Calculated properties

formula & symmetry & system & theory & result \\
\hline
WMoSe$_3$Te & P2/m, No. 10 & atomically thin sheet, layer count 2 & PBE+D3(BJ) & cleavage energy E$_{cl}$ 0.58 J/m2 \\
antifluorite K2PtCl6 & Fm-3m & Cs at the K position, 1 out of 8 & HSE06@PBE & calculated maximum gap around the Fermi energy 3.221 eV; calculated occupied-unoccupied gap 3.221 eV \\